Computed values

Task: estimate the PBEsol+DMFT result for rhombohedral nickel subsulphide.
Answer: largest lasting moment of a d shell in the paramagnet 0.085 μB, largest instantaneous moment of a d shell 1.035 μB and mass enhancement of the quasiparticles 1.492

Task: estimate the PET-OMAD-S (machine-learned potential) result for rhombohedral InGa3P3Sb (No. 160) (lattice fixed to that of InAl3P3Sb) (remark: without LO-TO splitting).
Answer: highest zone-center phonon frequency 349 cm-1